Crystal & Space group & System & Method & Remark & Result \\
\hline
Cu & #225 & indium as a solute on the (100) face, surface: vicinal (9 -1 1) (no reconstruction), step-edge direction: [011], terrace width: 11.4 Å, coverage: 1 In per 7.6 Å of step & DFT-PBEsol & not checked against measurements; the binding is too near zero to tell its sign & binding energy to the step (from its best terrace site to its best step site, positive if it gathers at steps) 0.05 eV; change in the step energy per length (on moving the In from the terrace to the step) -6 meV/Å; log10 of the ratio of its best step site's occupancy to its best terrace site's (dilute Boltzmann estimate at 25 °C) 0.8; log10 of the ratio of its best step site's occupancy to its best terrace site's (dilute Boltzmann estimate at 200 °C) 0.5; log10 of the ratio of its best step site's occupancy to its best terrace site's (dilute Boltzmann estimate at 400 °C) 0.4 \\
C on Si's site near the interface of SiO2 on 4H-SiC(1-100) & - & 5.5 Å into the 4H-SiC from interface 1, at a site bonded to 4 C & DFT-r2SCAN & one site in one model; the same calculation in HSE06 missed its lab check & effective correlation energy U (charge 0) 3.98 eV \\
gaseous In(vinyl) & - & name: vinylindium & ωB97M-V//ωB97X-D3(BJ) & - & In 5p share of the extra electron's orbital in the relaxed anion 96 %; root-mean-square radius of the extra electron's orbital in the relaxed anion 3.0 Å \\
the aqueous cleavage of the Si-C bond of SiF-CH2 at a corner of the cage Si4(CH2)6, whose other corners bear H (a cluster model of SiC) by HF2⁻ & - & 3 further explicit waters, etchant at 1 mol/L, an alternative to the lowest path found, direct path with no adduct & LC-ωPBE-D3(BJ)/SMD//B3LYP-D4 & this method missed its lab check & Gibbs energy barrier at 25 °C (largest rise from the reactants or any minimum reached first) 180.8 kJ/mol \\
Si$_{22}$C$_{22}$O$_{33}$H$_{66}$ supercell representing low-k OSG (SiCOH) with one terminal methyl per Si & - & reaction Si-CH3 + HF → Si-F + CH4 of one molecule with one Si-CH3 bond, single site chosen for a low-energy transition state: bond length 1.86 Å, Si under attack with 2 O and 2 C neighbors, departing C with 3 H and 1 Si neighbors and angles to the bond of 110°, 111° and 112° & rev-vdW-DF2 on r²SCAN+rVV10 geometries & not checked against measurements; the glass is a bond-switching model & energy of the molecule beside the bond before it reacts (relative to the free gas and the empty glass) -0.48 eV \\
the gas-phase dissociation MnCl(CO) → Mn(CO) + Cl & - & - & ωB97M-V//ωB97X-D3(BJ) & not checked against measurements; a ligand is only loosely held, with no true bond & bond dissociation energy at 0 K 3.92 eV \\
adsorbate-free α-Al$_2$O$_3$(0001) & - & ordered monolayer of the thiol C12H10S (R-SH → RS* + H*, R = biphenyl-4-yl, H* on a surface anion) & BEEF-vdW on rev-vdW-DF2 geometries & not checked against measurements; a small difference, which magnifies errors & reaction energy per added molecule (on going from 2.56 to 3.41 per nm², negative if favourable) -2.3 eV; reaction energy per added molecule (on going from 3.41 to 5.11 per nm², negative if favourable) -0.6 eV \\
SiO2 on Si3N4 (model 2) & - & N atom (bonded to 3 Si at 1.70 to 1.84 Å; 1.7 Å from the defect's centre; 1.3 Å into the amorphous Si3N4 from the interface) at a Si dangling bond (backed by three N) (charge +1; 2.5 Å into the amorphous Si3N4 from the interface) in a stack & PBEsol ΔSCF on HSE06 geometries & atoms' shifts narrowly missed their lab check; one small model of the interface & core-level N 1s binding-energy shift (relative to the same atom without the defect) 1.25 eV; initial-state part of the N 1s shift (relative to the same atom without the defect) 1.41 eV; final-state (screening) part of the N 1s shift (relative to the same atom without the defect) -0.16 eV \\
one excess Ru atom in hydrogenated a-SiCN at 39 at.% H & - & cell average, taking the minimum-energy configuration from each cell & DFT-r2SCAN & not checked against measurements; the glass is a bond-switching model; charge or spin leaves the guest in some cells; an electronic state is unsure; inside a band & transition level above valence band (+3/+2) -1.16 eV \\
M-phase (P21/c) Hf$_{0.5}$Zr$_{0.5}$O$_2$ (110) film with 12 layers of metal ions and vacuum on both sides & - & Hf and Zr alternating from plane to plane, clean and uncapped & r²SCAN+rVV10 & not checked against measurements & effective coordination number in cation layer 1 (counted from the face with the higher vacuum level) 5.3; effective coordination number in cation layer 2 (counted from the face with the higher vacuum level) 6.5; effective coordination number in cation layer 3 (counted from the face with the higher vacuum level) 6.7; effective coordination number in cation layer 4 (counted from the face with the higher vacuum level) 6.7; effective coordination number in cation layer 5 (counted from the face with the higher vacuum level) 6.8; effective coordination number in cation layer 6 (counted from the face with the higher vacuum level) 6.7 \\
ZrN & Fm-3m & Cl trapped at a vacancy of Zr & RPBE on rescaled r²SCAN geometries & not checked against measurements; the small cell strains the interstitial, raising its energy & log10 of the vacancies per host atom needed to trap half of the Cl (100 °C) -42.3; log10 of the vacancies per host atom needed to trap half of the Cl (400 °C) -23.7; log10 of the vacancies per host atom needed to trap half of the Cl (800 °C) -15.0 \\
single Li atom on freestanding 1H-WS$_2$ monolayer with an S divacancy formed by removing the top and bottom S atoms of one column & - & adsorption site, 79-atom periodic sheet & r²SCAN+rVV10 & - & highest filled level relative to the vacuum (on the atom's side) -4.64 eV; lowest empty level relative to the vacuum (on the atom's side) -4.16 eV \\
carbon-depositing step CHC* → CH* + C* on the (321) face of molybdenum & - & - & harmonic transition-state theory on RPBE//rev-vdW-DF2 & - & log10 of the forward rate constant in s⁻¹ (200 °C) -1.0; log10 of the forward rate constant in s⁻¹ (300 °C) 1.5; log10 of the forward rate constant in s⁻¹ (400 °C) 3.3; log10 of the backward rate constant in s⁻¹ (300 °C, per site at unit coverages) 3.6 \\
Σ11 (113)[1-10] symmetric tilt grain boundary of CaF2-structured CoSi$_2$ with substitutional Ta on Co sites & - & 1.07 solutes per nm² of boundary & RPBE & not checked against measurements & segregation energy from the same sort of site in bulk CoSi2 (negative if bound) (most stable site) -2.05 eV \\
HfAl$_2$O$_5$ (amorphous) & - & reaction Al-O + NH3 → Al-NH2 + H-O of one molecule with one Al-O bond, one representative bond, d(Al–O) = 1.82 Å, forming ∠Al–O–Al = 98° and 132°, attacked Al bound to 5 O, leaving O to 3 Al & r²SCAN+rVV10 & barely checked against measurements; a learned potential made the glass; other bonds change too; probably about 0.2 eV too low, to judge by coupled cluster on molecules; the search is unsure in glasses with a metal; the attacked bond doesn't fully break & transition-state energy (relative to the free gas and the empty glass) 2.87 eV \\
breakdown of CHC already adsorbed on Si-terminated NbSi$_2$(10-12) into CH* and adsorbed C & - & - & harmonic transition-state theory on rev-vdW-DF2 & this method missed its lab check on barriers & log10 of the forward rate constant in s⁻¹ (200 °C) 1.4; log10 of the forward rate constant in s⁻¹ (300 °C) 3.5; log10 of the forward rate constant in s⁻¹ (400 °C) 5.0; log10 of the backward rate constant in s⁻¹ (300 °C, per site at unit coverages) 6.2 \\
a free-standing (001) film of 6 cation layers cut from polar orthorhombic (Pca21) HfO2 & - & polar axis c, 1×2 cell, with 3 × (OH⁻ added on the positive face and H⁺ added on the negative face) per 52 Å² cell & HSE06 on r²SCAN+rVV10 geometries & not checked against measurements; includes the effect of the field from its faces' net charge; rough, as the bare film leaves this phase & energy change from the bare film (per pair of charges put on the faces, taking up H2O, negative if favorable) -1.247 eV \\
methylated amorphous SiO2 (a model of SiOCH), with 2.8 Si-CH3 and 1.4 OH per nm² & - & H2 adsorbed on a full inhibitor layer of hexamethyldisilazane (bound by SiMe3(NHSiMe3) + H* → SiC3H9* + SiC3H11N; 0.7 per nm²), 1.45 nm² cell & r²SCAN+rVV10 & one patch of a glass that a learned potential made; the slab may have a lower form & shortest distance from the molecule's H to the surface's O 2.69 Å; net Bader charge of the adsorbed molecule 0.00 e \\
the gas-phase dissociative electron attachment e⁻ + RuO2H → RuO2⁻ + H & - & - & PBE0-D3(BJ)//ωB97X-D3(BJ) & not checked against measurements & thermochemical threshold energy at 0 K 0.33 eV \\
K–Y pair (neutral atoms, isolated) & - & lowest-energy state found, zero impact parameter, as a function of c.m. collision energy & scalar-relativistic PBE0 & not checked against measurements & distance of closest approach (at 1000 eV) 0.553 Å; distance of closest approach (at 3000 eV) 0.3792 Å \\
yttrium silicide YSi & #63 & $\mathrm{Y_{Si}}$ & RPBE + dilute-defect thermodynamics with r²SCAN vibrations & not checked against measurements & log10 of the equilibrium concentration per lattice site at 400 °C (stoichiometric crystal) -31.6; log10 of the equilibrium concentration per lattice site at 400 °C (0.2 at.% excess Si) -45.8; log10 of the equilibrium concentration per lattice site at 400 °C (0.2 at.% excess Y) -8.9 \\
bixbyite In2O3 & Ia-3 & interstitial Co & DD-RSH-CAM & a lower state may be missing; this method missed its lab check on levels & zero phonon line (electron capture at charge +3) 2.61 eV; relaxation energy (electron capture at charge +3) 1.26 eV; mean phonon energy (electron capture at charge +3) 59 meV; lower bound on the Huang Rhys factor (electron capture at charge +3) 21.4; classical barrier to nonradiative capture (electron capture at charge +3) 0.36 eV; emission peak if radiative (electron capture at charge +3) 1.35 eV \\
first transition state in the aqueous cleavage of the Ti-N bond of TiF3-NH2 (a cluster model of the oxidised surface of a nitride of Ti) by HF with H3O⁺ & - & 3 further explicit waters, etchant at 1 mol/L, its parts already together, a path on which the metal first binds the new group; at this point: Ti-F forms and H transfer & B3LYP-D4/C-PCM & - & Ti-N distance (bond to the leaving group) 2.171 Å; magnitude of the imaginary frequency 88 cm-1; Ti-F distance (forming bond) 2.927 Å; angle between the forming bond and the bond to the leaving group 71 degrees \\
β-Si$_3$N$_4$ & - & $\mathrm{O_{i}}$-$\mathrm{O_{i}}$, charge -1, spin 1/2, about C1 symmetry, nucleus: N with 3 Si at 1.68 to 1.73 Å, 2.39 Å from the atom with the most spin & r²SCAN on HSE06 geometries & in a test radical the isotropic part was over 25% off the all-electron value & isotropic ¹⁴N hyperfine coupling a 20.1 MHz; axial ¹⁴N hyperfine coupling b (A∥ = a + 2b) 3.98 MHz \\